DFT results

DFT-r2SCAN predicts that a Zn atom (neighbours O at 1.97, 1.98, 2.03 and 2.11 Å; nearest metal Zn at 2.90 Å; 3.22 Å from the defect) at interstitial H (charge 0; as H on metal; nearest metals Zn at 1.8 Å, Zn at 1.8 Å, In at 3.0 Å, In at 3.1 Å and Zn at 3.2 Å) in amorphous InZnO_x (In/Zn = 1/2) (remark: a learned potential made the glass; the structure isn't a minimum in HSE06; the isotropic part lacks core polarization; this form is never the stable one in HSE06) has a ⁶⁷Zn Fermi contact coupling constant of -6.8 MHz, a ⁶⁷Zn hyperfine principal value (smallest in magnitude) of -5.9 MHz, a zinc-67 principal hyperfine parameter A of intermediate magnitude of -6.7 MHz and a ⁶⁷Zn hyperfine coupling Azz (largest-magnitude principal value) of -7.7 MHz. r²SCAN+rVV10 predicts that monoclinic (P21/c) HfO2 with Mg on 3.12% of the cation sites and compensating vacancies on 1.56% of the O sites (clamped to the polar phase's (111) plane at -1% biaxial strain, in its own lowest orientation, one quasi-random Hf31MgO63 cell) (remark: not checked against measurements; the monoclinic phase is strongly distorted) has a relative energy (polar Pca2_1 film = 0) of 30.7 meV per formula unit. RPBE on rescaled r²SCAN geometries predicts that a free-standing 1.07 nm diameter [111] nanowire of NiAl [Pm-3m] (38 atoms per repeat, as Al19Ni19) (remark: not checked against measurements) has an E − E_bulk per atom at 0 K of 0.469 eV per atom and an excess energy normalized by the nominal surface area at 0 K of 1.65 J/m². ωB97M-V//ωB97X-D3(BJ) predicts that the gas-phase dissociative ionization e⁻ + GeEt2 → GeEt⁺ + C2H5 + 2 e⁻ (remark: not checked against measurements) has a thermodynamic threshold energy at 0 K of 9.28 eV. PBE0-D3(BJ) gives gaseous AlCl2(NCO) an electric dipole moment of 0.81 D, a HOMO eigenvalue of -9.08 eV, a calculated ΔE_HOMO-LUMO of 7.75 eV, a zero-point correction of 45.2 kJ mol⁻¹, a S° at T = 298 K of 360 J/(mol K) and a harmonic vibrational frequency of the most intense IR band of 2406 1/cm. harmonic transition-state theory on optB88-vdW//rev-vdW-DF2 gives the dissociation of adsorbed AlF3 into adsorbed AlF2 and F on Ru(0001) (remark: the same calculation in rev-vdW-DF2 missed its lab check on barriers) a 200 °C forward rate constant, log10(k/s⁻¹) of 2.6, a 300 °C forward rate constant, log10(k/s⁻¹) of 4.5, a 400 °C forward rate constant, log10(k/s⁻¹) of 5.8, a log10 of the reverse rate coefficient in s⁻¹ per surface site at 300 °C, for unit coverages of the reacting species of 11.7 and a log10 of the reactive sticking coefficient at 300 °C of 0.0. rev-vdW-DF2 predicts that Ti(OMe)4 adsorbed on bare Co(0001) (coverage 0.68 per nm², intact) has a min. d(Ti–Co), adsorbate Ti to surface Co of 2.27 Å. DFT-r2SCAN predicts that tungsten on gallium's site with extra fluorine near the interface of amorphous SiO2 on amorphous InGaZnO4, model 2 (2.5 Å into the amorphous InGaZnO4 from interface 1) (remark: one site in one model; includes a wider rearrangement of the stack; not checked against measurements) has an energy of reaction for passivation, atoms referenced to F2 molecules, Fermi energy at midgap of a-InGaZnO4 (negative = exothermic) of -2.91 eV and an E_reaction (passivation by HF, −1/2 H2) at EF = E_midgap of a-InGaZnO4, negative for exothermic of -0.09 eV.